First-principles data

unsupported 2-cation-layer Hf$_{0.5}$Zr$_{0.5}$O$_2$ (110) slab cleaved from the tetragonal P42/nmc phase, alternating Hf/Zr planes, 2 F substituting for each of 2 O per 26 Å² per side, indexed to a 3.6 × 3.6 × 5.2 Å cell by LDA on r2SCAN+rVV10 geometries (remark: not checked against measurements; the film left that phase as it relaxed, and what it became depends on the search) → slab excess energy over the bulk crystal and isolated HF and H$_2$O at 0 K, divided by the combined area of both faces -1.558 J/m2, energy measured from bulk monoclinic (P21/c) and reservoirs of free HF and H$_2$O at 0 K -1190.6 meV per cation, vacuum-level difference ΔE$_{vac}$ between the two sides (absolute value) 0.00 eV
isolated slab with 5 metal-atom layers built from bulk ferroelectric Pca21 ZrO$_2$ in the (111) orientation, polar axis along c, under +1.5% biaxial strain, clean surfaces by PBEsol on r2SCAN+rVV10 geometries (remark: not checked against measurements; includes the effect of the field from its faces' net charge) → slab excess energy over the equally strained bulk, divided by the combined area of both faces 1.313 J/m2, energy relative to the unstrained bulk monoclinic (P21/c) phase 459.6 meV per cation
freestanding HfO$_2$ thin film with (111) orientation and 5 cation layers derived from the R3 bulk structure, indexed on a 5.1 × 5.1 × 5.1 Å cell, at -1.5% biaxial strain, bare, faces named by its polarization as cut by r2SCAN+rVV10 (remark: not checked against measurements; the film left that phase as it relaxed, and what it became depends on the search) → slab excess energy over the equally strained bulk, divided by the combined area of both faces 1.159 J/m2, energy relative to the unstrained bulk monoclinic (P21/c) phase 517.0 meV per cation, ΔE$_{vac}$ (P+ surface minus P− surface) 0.00 eV
free-standing (0001) film of 4 cation layers cut from hexagonal (P-3m1) La2O3, indexed with a = 3.9 Å, b = 3.9 Å, c = 6.1 Å, (2×2) slab, each surface with 7 adsorbed H$_2$O per 53 Å² by r2SCAN on r2SCAN+rVV10 geometries (remark: not checked against measurements; the film left that phase as it relaxed, and what it became depends on the search; the phase may yet survive in DFT) → slab energy in excess of the bulk crystal and free H$_2$O at 0 K, divided by the total area of both surfaces -1.451 J/m2, energy relative to the bulk hexagonal (P-3m1) phase and free H2O at 0 K -605.0 meV per cation